First-principles data

ordered GaP0.6As0.4 [R3m] by PBEsol -> harmonic average of the effective mass of holes over crystal directions 0.155 m_0, Hill-averaged shear modulus GH 48.89 GPa, Hill Young's modulus EH 121.4 GPa, elastic stiffness c11 151.7 GPa, elastic stiffness c12 45.99 GPa
Mg2AgAlSe4 (magnesium silver aluminum selenide) [I-42m] by BEEF-vdW -> harmonic average of the effective mass of holes over crystal directions 1.668 m_0, Hill-averaged shear modulus GH 16.77 GPa, Hill Young's modulus EH 44.88 GPa, elastic stiffness c11 61.71 GPa, elastic stiffness c12 39.34 GPa
Sc2O2Se [P-3m1] by TASK -> harmonic average of the effective mass of holes over crystal directions 0.526 m_0
Ba2CaB2Se5S [P1] by r²SCAN -> harmonic average of the effective mass of holes over crystal directions 0.671 m_0, frequency of the highest optical mode at Γ in the computed cell 815.8 1/cm, alloy formation enthalpy from the C2/m parent compounds Ba2CaB2S6 and Ba2CaB2Se6 1.540 meV atom⁻¹
BaMgS2 [Cmcm] by GLLB-SC -> harmonic average of the effective mass of holes over crystal directions 0.835 m_0
In2AsPSe6Te2 [P1] by HLE16 -> harmonic average of the effective mass of holes over crystal directions 0.384 m_0
KGeAs [P63mc] by TASK -> harmonic average of the effective mass of holes over crystal directions 0.572 m_0
ordered Cs0.5Rb0.5HCl2 [I422] by PBEsol+D3(BJ) -> harmonic average of the effective mass of holes over crystal directions 1.134 m_0, Hill-averaged shear modulus GH 7.47 GPa, Hill Young's modulus EH 20.01 GPa, elastic stiffness c11 29.62 GPa, elastic stiffness c12 19.06 GPa
Sc4InAlN6 [Amm2] by TM (remark: doubtful) -> harmonic average of the effective mass of holes over crystal directions 0.348 m_0
CaHgSe2 [R-3m] by EV93 -> harmonic average of the effective mass of holes over crystal directions 0.437 m_0
Ga2TaSbO8 [Cmmm] by PBEsol -> harmonic average of the effective mass of holes over crystal directions 1.585 m_0, Hill-averaged shear modulus GH 100.4 GPa, Hill Young's modulus EH 258.8 GPa, Voigt-Reuss-Hill Poisson ratio ν_VRH 0.288, longitudinal sound velocity vl (polycrystalline) 6.825 km s⁻¹
NaAlSbH [R3m] by AK13 (remark: doubtful) -> harmonic average of the effective mass of holes over crystal directions 0.316 m_0
Al4PAsSb2 [Amm2] by r²SCAN -> harmonic average of the effective mass of holes over crystal directions 0.243 m_0
NaAuS [Cmcm] by r²SCAN -> harmonic average of the effective mass of holes over crystal directions 0.789 m_0
YTl2InCl6 [R3] by PBEsol -> harmonic average of the effective mass of holes over crystal directions 0.926 m_0, Hill-averaged shear modulus GH 3.80 GPa, Hill Young's modulus EH 10.61 GPa, elastic stiffness c11 28.92 GPa, elastic stiffness c12 22.50 GPa
Al3BN2P2 [Cm] by SG4 (remark: doubtful: the gap is so narrow that the bands may be inverted) -> harmonic average of the effective mass of holes over crystal directions 0.359 m_0
Pt2Cl5F3 [Cm] by TASK (remark: doubtful) -> harmonic average of the effective mass of holes over crystal directions 2.391 m_0
Ba2SiS4 [P21/m] by TASK (remark: doubtful) -> harmonic average of the effective mass of holes over crystal directions 0.812 m_0
ordered TiPtSn0.75Si0.25 [Amm2] by PBEsol -> harmonic average of the effective mass of holes over crystal directions 0.812 m_0, Hill-averaged shear modulus GH 63.79 GPa, Hill Young's modulus EH 168.5 GPa, Voigt-Reuss-Hill Poisson ratio ν_VRH 0.321, longitudinal sound velocity vl (polycrystalline) 4.912 km s⁻¹
HgV2O6 (mercury vanadium oxide) [Amm2] by SOGGA (remark: doubtful) -> harmonic average of the effective mass of holes over crystal directions 2.732 m_0
Mg2Zn2S3Te [Amm2] by r²SCAN+D3(BJ) -> harmonic average of the effective mass of holes over crystal directions 0.451 m_0
NaKPdC2 (sodium potassium palladium carbide) [P3m1] by r²SCAN (remark: doubtful) -> harmonic average of the effective mass of holes over crystal directions 0.772 m_0
Ca4PBr5 [C2/m] by r²SCAN -> harmonic average of the effective mass of holes over crystal directions 0.905 m_0, Hill-averaged shear modulus GH 14.58 GPa, Hill Young's modulus EH 36.16 GPa, Voigt-Reuss-Hill Poisson ratio ν_VRH 0.240, longitudinal sound velocity vl (polycrystalline) 3.653 km s⁻¹
Ca2SiO4 [Fddd] by HSE06 (remark: doubtful) -> harmonic average of the effective mass of holes over crystal directions 1.613 m_0